DFT results

compound & system & theory & remark & C_Q(¹¹⁵In) [MHz] \\
\hline
amorphous ternary oxide containing indium and zinc in a mole ratio of 2 to 1 & In atom (bonded to 6 O at 2.08 to 2.35 Å), defect-free, quenched sample 8 & HSE06 on r2SCAN geometries & such values missed their lab check, which had only other elements; a learned potential made the glass & -91 \\